wurtzite aluminum nitride (#186), Pt replacing Al (Pt_{Al}), charge -1, spin 1, about Cs symmetry, nucleus: N with 3 Al at 1.82 to 1.85 Å and 1 Pt at 2.17 Å, 2.17 Å from the atom with the most spin, mean of 2 alike by r2SCAN on HSE06 geometries -> quadrupolar coupling constant C_Q for nitrogen-14 2.17 MHz, atomic spin population (Voronoi partitioning) 0.183 electrons